First-principles data

At the DFT-PBEsol level, the (11-20) surface of BaVAsO6 [P312] (5.0 Å film) shows an EA of 4.85 eV.